r2SCANh predicts that LiNaO in I4/mmm has a calculated electronic band gap of 2.80 eV.

GGA-PBE gives InPtDy in P-62m (remark: 4f levels left out) a calculated electronic band gap of 0.00 eV.

HSE06 gives CaMgCdP2 in P3m1 a calculated smallest valence-to-conduction band separation at the same k-point of 2.05 eV, a ρ of 3.61 g/cc and a decomposition energy (negative if stable) of -8 meV atom⁻¹.

r²SCAN gives FeClF2 in P42/mnm a magnetic moment of 0.00 μB per atom.

r²SCAN gives WCuKS4 in I-4 a calculated electronic band gap of 1.59 eV.

r2SCAN+rVV10 gives KMgPO4·H2O in Pmn21 a ρ of 2.74 g/cc, a decomposition energy (negative if stable) of -20 meV atom⁻¹ and an energy of cohesion of 4.79 eV/atom.

r2SCAN+U gives RbCrCl3 in P4/mbm an enthalpy of formation of -1.74 eV/atom.

r2SCAN+U+rVV10 gives LiMnTcBr6 in P312 a calculated electronic band gap of 0.59 eV.